First-principles data

With ωB97M-V/SMD//B3LYP-D4, we obtain for TS2 for H3PO4-assisted Si–N hydrolysis of Si(NH2)2(OH)-N(SiH3)2 (Si3N4 cluster model) in water (3 further explicit waters, etchant at 1 mol/L, associative path; at this point: H transfer) a Wiberg bond order between the central Si and the leaving N of 0.72, a net atomic charge of the silicon centre from intrinsic atomic orbitals of 1.77 e and an IAO charge on the leaving N of -1.33 e. With ωB97M-V/SMD//B3LYP-D4, we obtain for the seventh transition state in the aqueous cleavage of the Si-N bond of SiF2-NH in the ring SiF2NH(SiH2NH)2 (a cluster model of silicon nitride) by acid hydrolysis with H3O⁺ (3 further explicit waters, etchant at 1 mol/L, associative path; at this point: Si-N breaks) a Wiberg bond order between the central Si and the leaving N of 0.11, a net atomic charge of the silicon centre from intrinsic atomic orbitals of 1.93 e and an IAO charge on the leaving N of -1.01 e. Calculations on the first intermediate in the aqueous cleavage of the Si-N bond of Si(NH2)2F-NHSiH3 (a cluster model of silicon nitride) by water (no further explicit waters, etchant at 1 mol/L, associative path; at this point: adduct) with ωB97M-V/SMD//B3LYP-D4 yield a Wiberg bond order between the central Si and the leaving N of 0.73, a net atomic charge of the silicon centre from intrinsic atomic orbitals of 1.81 e, an IAO charge on the leaving N of -1.20 e and a Wiberg bond index of the newly formed Si–O bond of 0.68. Calculations on the fourth intermediate in the aqueous cleavage of the Si-N bond of SiF3-NHSiH3 (a cluster model of silicon nitride) by F⁻ with NH4⁺ (3 further explicit waters, etchant at 1 mol/L, its parts already together, associative path; at this point: adduct) with ωB97M-V/SMD//B3LYP-D4 yield a Wiberg bond order between the central Si and the leaving N of 0.40, a net atomic charge of the silicon centre from intrinsic atomic orbitals of 1.96 e, an IAO charge on the leaving N of -0.94 e and a Wiberg bond index of the newly formed Si–O bond of 0.57. Calculations on the seventh transition state in the aqueous cleavage of the Si-N bond of Si(NH2)3-NH2 (a cluster model of silicon nitride) by water (helped by H2PO4⁻) (3 further explicit waters, etchant at 1 mol/L, associative path; at this point: Si-N breaks) with ωB97M-V/SMD//B3LYP-D4 yield a Wiberg bond order between the central Si and the leaving N of 0.06, a net atomic charge of the silicon centre from intrinsic atomic orbitals of 1.81 e and an IAO charge on the leaving N of -0.87 e. With ωB97M-V/SMD//B3LYP-D4, we obtain for the second transition state in the aqueous cleavage of the Si-N bond of SiH(OH)2-NHSiH3 (a cluster model of silicon nitride) by F⁻ (3 further explicit waters, etchant at 1 mol/L, associative path; at this point: H transfer) a Wiberg bond order between the central Si and the leaving N of 0.48, a net atomic charge of the silicon centre from intrinsic atomic orbitals of 1.64 e and an IAO charge on the leaving N of -1.06 e. Calculations on the second intermediate in the aqueous cleavage of the Si-N bond of Si(NH2)F2-NHSiH3 (a cluster model of silicon nitride) by water (3 further explicit waters, in pure water, associative path; at this point: adduct) with ωB97M-V/SMD//B3LYP-D4 yield a Wiberg bond order between the central Si and the leaving N of 0.76, a net atomic charge of the silicon centre from intrinsic atomic orbitals of 1.87 e, an IAO charge on the leaving N of -1.19 e and a Wiberg bond index of the newly formed Si–O bond of 0.62. With ωB97M-V/SMD//B3LYP-D4, we obtain for the second intermediate in the NH3-assisted hydrolysis of the Si–N bond of Si(NH2)2F-NHSiH3 (silicon nitride cluster model) in aqueous solution (3 further explicit waters, etchant at 1 mol/L, associative path; at this point: adduct) a Wiberg bond order between the central Si and the leaving N of 0.75, a net atomic charge of the silicon centre from intrinsic atomic orbitals of 1.80 e, an IAO charge on the leaving N of -1.19 e and a Wiberg bond index of the newly formed Si–O bond of 0.71. With ωB97M-V/SMD//B3LYP-D4, we obtain for the second intermediate in the aqueous cleavage of the Si-N bond of SiF3-N(SiH3)2 (a cluster model of silicon nitride) by HF (3 further explicit waters, etchant at 1 mol/L, associative path; at this point: adduct) a Wiberg bond order between the central Si and the leaving N of 0.47, a net atomic charge of the silicon centre from intrinsic atomic orbitals of 2.04 e and an IAO charge on the leaving N of -1.12 e. With ωB97M-V/SMD//B3LYP-D4, we obtain for the sixth transition state in the aqueous cleavage of the Si-N bond of SiF3-N(SiH3)2 (a cluster model of silicon nitride) by water (helped by F⁻) (3 further explicit waters, etchant at 1 mol/L, associative path; at this point: Si-N breaks) a Wiberg bond order between the central Si and the leaving N of 0.27, a net atomic charge of the silicon centre from intrinsic atomic orbitals of 2.02 e and an IAO charge on the leaving N of -1.13 e. With ωB97M-V/SMD//B3LYP-D4, we obtain for the first intermediate (IM1) of the aqueous Si(NH2)3-N(CH3)SiH3 + HF reaction (Si–N cleavage, SiCN cluster model) (3 further explicit waters, etchant at 1 mol/L, associative path; at this point: adduct) a Wiberg bond order between the central Si and the leaving N of 0.73, a net atomic charge of the silicon centre from intrinsic atomic orbitals of 1.75 e, an IAO charge on the leaving N of -1.02 e and a Wiberg bond index of the newly formed Si–F bond of 0.45. With ωB97M-V/SMD//B3LYP-D4, we obtain for the fourth intermediate in the aqueous cleavage of the Si-N bond of Si(NH2)3-NHSiH3 (a cluster model of silicon nitride) by H3PO4 with H3O⁺ (3 further explicit waters, etchant at 1 mol/L, its parts already together, associative path; at this point: adduct) a Wiberg bond order between the central Si and the leaving N of 0.63, a net atomic charge of the silicon centre from intrinsic atomic orbitals of 1.71 e and an IAO charge on the leaving N of -1.13 e.